Within r2SCAN+rVV10, HgMoSe<sub>2</sub> (mercury molybdenum selenide) (No. 187) is found to have an E<sub>f</sub> of -0.55 eV atom⁻¹. RbMgF<sub>3</sub> (rubidium magnesium fluoride) (No. 63) was studied in r2SCAN+rVV10, where its E<sub>f</sub> equals -3.52 eV atom⁻¹. Within DFT (r2SCAN), Sc<sub>3</sub>Hf<sub>4</sub>N<sub>8</sub> (scandium hafnium nitride) (No. 166) is found to have an E<sub>f</sub> of -1.97 eV atom⁻¹. the Mo-Ir-Pt compound MoIrPt<sub>2</sub> (No. 12) was studied in DFT (r2SCAN), where its E<sub>f</sub> equals -0.26 eV atom⁻¹. Within DFT (r2SCAN), BaB<sub>6</sub>C<sub>15</sub>N<sub>3</sub> (No. 155) is found to have an E<sub>f</sub> of -0.36 eV atom⁻¹. WSeS (No. 7) was studied in vdW-DF3-opt2, where its E<sub>f</sub> equals -0.73 eV atom⁻¹. Within DFT (r2SCAN), Na2Sr2CaSnO6 (Fddd) is found to have an E<sub>f</sub> of -2.41 eV atom⁻¹. Mo<sub>7</sub>Si<sub>15</sub>BAsO<sub>48</sub> (No. 1) was studied in r2SCAN+U, where its E<sub>f</sub> equals -2.61 eV atom⁻¹. CsIr<sub>4</sub>Al<sub>3</sub>Ge (cesium iridium aluminum germanide) (No. 129) was studied in r2SCAN+rVV10, where its E<sub>f</sub> equals -0.72 eV atom⁻¹. SrAgSn3 (I4mm) was studied in DFT (r2SCAN), where its E<sub>f</sub> equals -0.33 eV atom⁻¹. CuSn<sub>2</sub>Sb<sub>3</sub> (copper tin antimonide) (No. 9) was studied in r2SCAN+rVV10, where its E<sub>f</sub> equals 0.03 eV atom⁻¹. Mg<sub>12</sub>Zn<sub>3</sub>ReTe<sub>16</sub> (magnesium zinc rhenium telluride) (No. 217) was studied in r2SCAN+rVV10, where its E<sub>f</sub> equals -0.75 eV atom⁻¹. ThMn7Pt24 (P4/mmm) was studied in DFT (r2SCAN), where its E<sub>f</sub> equals -0.48 eV atom⁻¹. Within DFT (r2SCAN), Ta<sub>17</sub>C<sub>9</sub>N<sub>10</sub> (No. 12) is found to have an E<sub>f</sub> of -0.95 eV atom⁻¹. Al2TeO6 (P-31m) was studied in hybrid DFT (HSE06), where its E<sub>f</sub> equals -2.13 eV atom⁻¹. Li<sub>32</sub>Te<sub>15</sub> (lithium telluride) (No. 229) (spin polarization neglected) was studied in r2SCAN+rVV10, where its E<sub>f</sub> equals -1.11 eV atom⁻¹. ScNb<sub>11</sub>N<sub>20</sub> (scandium niobium nitride) (No. 6) was studied in DFT (r2SCAN), where its E<sub>f</sub> equals -1.02 eV atom⁻¹. SrAgAs (strontium silver arsenide) (No. 194) was studied in DFT (r2SCAN), where its E<sub>f</sub> equals -0.92 eV atom⁻¹. Within r2SCAN+rVV10, Ba<sub>2</sub>BiI (barium bismuth iodide) (No. 15) is found to have an E<sub>f</sub> of -1.59 eV atom⁻¹. Within DFT (r2SCAN), Ti<sub>12</sub>Mo<sub>4</sub>N<sub>15</sub> (titanium molybdenum nitride) (No. 164) is found to have an E<sub>f</sub> of -1.54 eV atom⁻¹. Within r2SCAN+rVV10, Li<sub>3</sub>AlB<sub>6</sub>C<sub>6</sub> (No. 162) is found to have an E<sub>f</sub> of -0.27 eV atom⁻¹. Within DFT (r2SCAN), CrMnB<sub>8</sub> (chromium manganese boride) (No. 10) is found to have an E<sub>f</sub> of -0.25 eV atom⁻¹. Within DFT (r2SCAN), the Ho-Ir compound Ho<sub>3</sub>Ir (No. 62) is found to have an E<sub>f</sub> of -0.67 eV atom⁻¹. RbHf<sub>2</sub>Zr<sub>3</sub>N<sub>6</sub> (rubidium hafnium zirconium nitride) (No. 187) was studied in DFT (r2SCAN), where its E<sub>f</sub> equals -1.73 eV atom⁻¹.